Simulation summary

compound & system & theory & H–Zn separation averaged over 2 neighbours of the defect's hydrogen atom (64-site supercell, single-k-point sampling) [Å] & Cl–Zn separation averaged over 2 neighbours of the defect's chlorine atom (64-site supercell, single-k-point sampling) [Å] \\
\hline
cubic ZnTe & Cl$_\text{Te}$–H$_\text{i}$, q = 0, C2v & HSE06 at r²SCAN's lattice & 1.722 & 2.390 \\